Computed values

formula & space group & system & method & remark & overall reaction energy per atom removed [eV] \\
\hline
AlF$_{3}$ bulk & R-3c & etch reaction AlF3(s) + 2 N2H4(g) → AlF3(N2H4)2(g) & HSE06-D3(BJ)//r2SCAN+rVV10 & only r2SCAN+rVV10 has a lab check's verdict & 0.32 \\